Simulation summary

compound  case  method  remark  excess energy of the Au_Rh–V_Rh defect complex over the most favorable Au state there [eV]
Au diffusion along the coincidence interface of Rh(111) with Ti-terminated TiN(111)  matched at 16:13 surface cells, rotated by 13.9°, TiN strained by -0.4% and -0.4%  r²SCAN  this method missed its lab check; an idealized interface; metastable, as the host can rebuild around the defect  1.29